First-principles data

LAK run on Sn3PbSSe2Te in Pmmm (remark: doubtful: the cell and its end members may not have kept one structure) finished: ΔE_mix vs. Pmmm Pb4SSe2Te and Pmmm Sn4SSe2Te = -5.372 meV/atom